First-principles data

r²SCAN+rVV10 predicts that cubic Cl6Cs2SrZn [Fm-3m] has a calculated least direct gap of 5.03 eV.
HSE06 predicts that hexagonal CdF3Li [P6322] has a calculated least direct gap of 6.27 eV and a calculated band gap with spin-orbit coupling of 5.97 eV.
HSE06 predicts that tetragonal KLi2RbTe2 [P4mm] has a calculated least direct gap of 3.24 eV, a calculated band gap with spin-orbit coupling of 2.95 eV and a calculated least direct gap with spin-orbit coupling of 2.97 eV.
HSE06 gives cubic FeSbTcTi [F-43m] a calculated least direct gap of 1.78 eV, a calculated band gap with spin-orbit coupling of 1.32 eV and a calculated least direct gap with spin-orbit coupling of 1.77 eV.
HSE06 predicts that FePtSb6 [C2/m] has a calculated least direct gap of 0.52 eV, a calculated band gap with spin-orbit coupling of 0.47 eV and a calculated least direct gap with spin-orbit coupling of 0.53 eV.
r²SCAN+rVV10 gives cubic Ag3TaTe4 [P-43m] a calculated least direct gap of 1.81 eV and a calculated band gap with spin-orbit coupling of 1.31 eV.
HSE06 gives orthorhombic Ce2HfN5Nb [Cmc21] a calculated least direct gap of 0.68 eV.
HSE06 gives Co3FeSe4 [Cm] a calculated least direct gap of 1.94 eV.
In the lab, Y2Mo3O12 (phase not stated) shows an optical gap of 4.1 eV (undoped, sol-gel sample, absorbs water, optical absorption). HSE06 predicts that Y2Mo3O12 [Pba2] has a calculated least direct gap of 5.05 eV and a calculated band gap with spin-orbit coupling of 5.03 eV.
GW (G₀W₀@r²SCAN) gives monoclinic GeLu2O5 [P21/c] a calculated least direct gap of 6.27 eV, a quasiparticle weight at valence top of 0.78, a quasiparticle weight at conduction bottom of 0.84, a calculated band gap with spin-orbit coupling of 6.11 eV and a calculated least direct gap with spin-orbit coupling of 6.11 eV.
r²SCAN+rVV10 predicts that triclinic AgBr6Ce [P-1] has a calculated least direct gap of 0.30 eV.
r²SCAN gives trigonal F6HfKTl [P-31c] a calculated least direct gap of 5.24 eV and a calculated band gap with spin-orbit coupling of 5.02 eV.
HSE06 predicts that monoclinic BeCl4GaK [P21/m] has a calculated least direct gap of 5.48 eV and a calculated band gap with spin-orbit coupling of 5.15 eV.
HSE06 gives triclinic Hf3O12Sc4 [P1] a calculated least direct gap of 6.05 eV, a calculated band gap with spin-orbit coupling of 5.99 eV and a calculated least direct gap with spin-orbit coupling of 6.04 eV.
r²SCAN gives RbK2TbV2O8 [P-3m1] (remark: 4f levels left out) a calculated least direct gap of 3.91 eV.
r²SCAN gives tetragonal Ba2O6TaTl [I4/m] a calculated least direct gap of 2.91 eV and a calculated band gap with spin-orbit coupling of 2.72 eV.
In experiments on AsFeSe (P21/c), the band gap is 0.6 eV (arsenopyrite type, ceramic, thermal gap, from data at 600-900 K, resistivity versus temperature). HSE06 gives arsenopyrite-type AsFeSe a calculated least direct gap of 1.30 eV and a calculated band gap with spin-orbit coupling of 1.14 eV.
HSE06 gives trigonal F9NiPd2 [P321] a calculated least direct gap of 0.72 eV.
HSE06 gives monoclinic Cl2HgI2In4 [C2/m] a calculated least direct gap of 0.90 eV, a calculated band gap with spin-orbit coupling of 0.17 eV and a calculated least direct gap with spin-orbit coupling of 0.78 eV.
In experiments on SnTe (Fm-3m), the band gap is 0.3 eV (rock-salt, 0 K, direct). GW (G₀W₀@HSE06) predicts that rock-salt SnTe [Fm-3m] has a calculated least direct gap of 0.22 eV, a quasiparticle weight at valence top of 0.77 and a quasiparticle weight at conduction bottom of 0.77.
HSE06 gives rhombohedral B2InO6Sc [R-3] a calculated least direct gap of 6.28 eV and a calculated band gap with spin-orbit coupling of 5.99 eV.
HSE06 predicts that C11H9F2NO3 [P21] has a calculated least direct gap of 5.67 eV and a calculated band gap with spin-orbit coupling of 5.65 eV.
HSE06 predicts that NaPbInCl6 [P-31c] has a calculated least direct gap of 4.26 eV, a calculated band gap with spin-orbit coupling of 3.79 eV and a calculated least direct gap with spin-orbit coupling of 3.79 eV.
HSE06 predicts that monoclinic Li3Se6TlU2 [C2/m] has a calculated least direct gap of 1.12 eV.